DFT results

Formula  Case  Theory  Remark  Result
gaseous TiH2Cl2  name: dichlorodihydridotitanium  B2GP-PLYP-D3(BJ)//ωB97X-D3(BJ)  not checked against measurements  IP_vert 11.54 eV; IP_ad (cation rearranges during geometry optimization) 7.84 eV; vertical electron affinity (VEA) 1.76 eV; adiabatic electron affinity (EA_a) 2.19 eV; vertical detachment energy (VDE) of the anion 2.48 eV
gaseous RuEt(CO)  name: carbonyl(ethyl)ruthenium  CCSD(T)//ωB97X-D3(BJ)  not checked against measurements  IP_vert 7.34 eV; vertical electron affinity (VEA) 1.05 eV
gaseous GeH2(SiH3)  name: dihydrido(silyl)germanium  PBE0-D3(BJ)//ωB97X-D3(BJ)  not checked against measurements  IP_vert 8.21 eV; ionization energy (adiabatic) 7.52 eV; vertical electron affinity (VEA) 1.17 eV; adiabatic electron affinity (EA_a) 1.94 eV; vertical detachment energy (VDE) of the anion 2.58 eV
gaseous MoI4  name: molybdenum tetraiodide  r2SCAN-D4//ωB97X-D3(BJ)  not checked against measurements  IP_vert 7.66 eV; ionization energy (adiabatic) 7.78 eV; adiabatic electron affinity (EA_a) 2.80 eV
gaseous GaF3(CO)  name: carbonyltrifluorogallium  CCSD(T)//ωB97X-D3(BJ)  not checked against measurements  IP_vert 14.50 eV; vertical electron affinity (VEA) 0.03 eV; adiabatic electron affinity (EA_a) 1.63 eV; vertical detachment energy (VDE) of the anion 2.90 eV
gaseous ZrMe3  name: trimethylzirconium  B2GP-PLYP-D3(BJ)//ωB97X-D3(BJ)  not checked against measurements  IP_vert 6.50 eV; ionization energy (adiabatic) 6.28 eV; vertical electron affinity (VEA) 0.41 eV; adiabatic electron affinity (EA_a) 0.54 eV; vertical detachment energy (VDE) of the anion 0.54 eV
gaseous Ge(NH2)2  name: diamidogermanium  B2GP-PLYP-D3(BJ)//ωB97X-D3(BJ)  not checked against measurements  IP_vert 9.24 eV; ionization energy (adiabatic) 8.64 eV
gaseous MoO2(Me-amd)2  name: bis(N,N'-dimethylacetamidinato)dioxomolybdenum  ωB97M-V//ωB97X-D3(BJ)  not checked against measurements  IP_vert 7.77 eV; ionization energy (adiabatic) 7.39 eV; adiabatic electron affinity including structural rearrangement of the anion 0.96 eV; vertical detachment energy of the isomerized anion 1.94 eV